Calculated properties

compound, symmetry, system, method, result
tetragonal Ge2Ru3Ta, "P4/mmm, tetragonal", -1.6% uniaxial strain along [001], PBEsol, lattice constant a 3.011 Å; lattice constant c 9.302 Å; density 12.39 g/cm³; mean distance to the nearest neighbour 2.601 Å; shortest distance from Ge to its first shell of neighbours 2.566 Å; longest distance from Ge to its first shell of neighbours 2.608 Å
TiSn2Se6, C2/m, -, r²SCAN+D3(BJ), lattice constant a 13.86 Å; lattice constant b 3.737 Å; lattice constant c 9.068 Å; density 5.575 g/cm³; mean distance to the nearest neighbour 2.634 Å; β of the conventional cell 105.6 °
Mg3AlB8, P6/mmm, -, r²SCAN, lattice constant a 3.047 Å; lattice constant c 13.73 Å; density 2.803 g/cm³; mean distance to the nearest neighbour 1.986 Å
trigonal CdMgSTe, "P3m1, trigonal", -, r²SCAN, lattice constant a 4.359 Å; lattice constant c 7.074 Å; density 4.227 g/cm³; mean distance to the nearest neighbour 2.559 Å